Calculated properties

compound & symmetry & system & theory & remark & result \\
\hline
hexagonal WMo$_{3}$Te$_{8}$ (tungsten molybdenum telluride) & P-6m2 & ε_[1-100] = +3%, uniaxial & rev-vdW-DF2 & - & direction-averaged hole mass m$_{h}$ (harmonic mean) 1.413 m0 \\
Sn3CO8 & C2 & - & DFT (PBEsol) & doubtful & direction-averaged hole mass m$_{h}$ (harmonic mean) 3.035 m0 \\
Zr3Si3N8 & R3 & - & DFT (PBE) & - & direction-averaged hole mass m$_{h}$ (harmonic mean) 1.981 m0 \\
orthorhombic Cd$_{3}$F$_{2}$Br$_{2}$Cl$_{2}$ & Fmmm & ε_[001] = +1%, uniaxial & DFT (PBE) & doubtful & direction-averaged hole mass m$_{h}$ (harmonic mean) 2.857 m0 \\
orthorhombic Al$_{3}$Ga$_{3}$P$_{5}$As & Pmm2 & ε_[100] = +0.5%, uniaxial & DFT (PBE) & - & direction-averaged hole mass m$_{h}$ (harmonic mean) 0.270 m0; strain energy 0.191 meV atom⁻¹; σ$_{uniaxial}$ (tensile > 0) 0.624 GPa \\
orthorhombic BaSrTi$_{2}$O$_{6}$ (barium strontium titanium oxide) & Amm2 & 8 GPa & DFT (PBEsol) & doubtful & direction-averaged hole mass m$_{h}$ (harmonic mean) 1.117 m0 \\
trigonal Mg$_{2}$CdZn$_{3}$Se$_{6}$ (magnesium cadmium zinc selenide) & P3m1 & - & mBJ & - & direction-averaged hole mass m$_{h}$ (harmonic mean) 0.628 m0 \\
monoclinic ZrBr$_{4}$ (zirconium bromide) & P2/c & -1.5% equibiaxial strain in (001) & GLLB-SC & doubtful & direction-averaged hole mass m$_{h}$ (harmonic mean) 1.275 m0 \\
Mg4SSe2Te & Pmm2 & - & DFT (PBEsol) & doubtful & direction-averaged hole mass m$_{h}$ (harmonic mean) 0.672 m0 \\
Ca2ZnN2 & I4/mmm & +2.4% biaxial strain in the (001) plane & DFT (PBEsol) & - & direction-averaged hole mass m$_{h}$ (harmonic mean) 0.767 m0; strain energy 8.994 meV atom⁻¹; mean in-plane stress (negative in compression) 3.750 GPa \\
cubic Na$_{2}$Mg$_{3}$Te$_{4}$ (sodium magnesium telluride) & P-43m & - & DFT (LDA) & - & direction-averaged hole mass m$_{h}$ (harmonic mean) 0.484 m0; arithmetic mean of the Voigt and Reuss shear moduli 8.44 GPa; E$_{VRH}$ 23.12 GPa; elastic stiffness constant C$_{11}$ 41.95 GPa; elastic stiffness constant C$_{12}$ 23.63 GPa \\
rhombohedral InGa$_{2}$AlO$_{6}$ (indium gallium aluminum oxide) & R3 & - & WC & doubtful & direction-averaged hole mass m$_{h}$ (harmonic mean) 1.630 m0 \\
trigonal Mg$_{3}$As$_{2}$ & - & - & DFT (PBE) & - & direction-averaged hole mass m$_{h}$ (harmonic mean) 0.163 m0 \\
hexagonal MoSeTe & P-6m2 & - & PBE+D3(BJ) & - & direction-averaged hole mass m$_{h}$ (harmonic mean) 0.788 m0; arithmetic mean of the Voigt and Reuss shear moduli 41.09 GPa; E$_{VRH}$ 97.91 GPa; elastic stiffness constant C$_{11}$ 160.8 GPa; elastic stiffness constant C$_{12}$ 35.31 GPa \\
PbAl2HfO6 & I-42m & - & DFT (PBEsol) & - & direction-averaged hole mass m$_{h}$ (harmonic mean) 0.733 m0 \\
NiTiGe half-Heusler & - & - & TASK & - & direction-averaged hole mass m$_{h}$ (harmonic mean) 0.731 m0 \\